DFT results

Q: What does RPBE//rev-vdW-DF2 give for the surface reaction RuO(Me-amd)(ads) → Ru(Me-amd)(ads) + O(ads) on Ru(0001) (Me-amd: N,N'-dimethylacetamidinate) (remark: this method puts whole depositions too far uphill)?
A: The reaction energy at infinite separation of the adsorbed species is -0.32 eV.

Q: What does rev-vdW-DF2 give for the surface reaction CH2CHO(ads) + O(ads) → CH2CO(ads) + OH(ads) on Mo(110) (remark: not checked against measurements)?
A: The reaction energy at infinite separation of the adsorbed species is 0.84 eV.